First-principles data

| compound | symmetry | theory | result |
|---|---|---|---|
| Li2(NH3)CN2 | P1 | r2SCAN+D4 | formation enthalpy -0.55 eV atom⁻¹ |
| NaAlS2 | C2/c, No. 15 | a symmetry test for piezoelectricity | highest thin-film figure of merit for energy harvesting (e31,f²/ε) 0.0 GPa; hydrostatic piezoelectric coefficient d_h 0.0 pC/N; highest piezoelectric charge constant in shear 0.0 pC/N; max. thickness-shear k² 0.0 % |